DFT results

gaseous MgO, name: magnesium monoxide; ωB97X-D3(BJ); distance between the magnesium and oxygen atoms: 1.879 Å
polar orthorhombic (Pca21) HfO2 with Al on 6.25% of the cation sites and compensating vacancies on 1.56% of the O sites, (111) film at -2% biaxial strain, one quasi-random Hf30Al2O63 cell, single domain, axis 1 the long one and 3 along the polarization as counted from fluorite; LDA (remark: not checked against measurements; the polar phase is strongly distorted); elastic constant C44: 0.0 GPa; elastic constant C55: 49 GPa; elastic constant C66: 68 GPa
reaction HI* → H* + I* on Al/Ni-terminated NiAl(110) precovered with 10.7 O per nm², 0.94 nm² cell; harmonic transition-state theory on r²SCAN+rVV10//rev-vdW-DF2 (remark: the same calculation in rev-vdW-DF2 missed its lab check on clean surfaces' barriers; the surface itself rearranges; an adsorbed state may be short-lived; the saddle is mainly another motion than the bond's breaking); 200 °C forward rate constant, log10(k/s⁻¹): 10.9; 300 °C forward rate constant, log10(k/s⁻¹): 11.3; 400 °C forward rate constant, log10(k/s⁻¹): 11.6
reaction SiH3N(CH3)2* → N(CH3)2* + SiH3* on tetragonal MoSi2(112); non-spin-polarized r²SCAN+rVV10//rev-vdW-DF2 (remark: the same calculation in rev-vdW-DF2 missed its lab check; these minima needn't be the lowest); forward energy barrier measured from the nearest reactant-side minimum along the reaction path: 0.503 eV; barrier of the reverse reaction from the nearest minimum on the product side of the transition state: 1.028 eV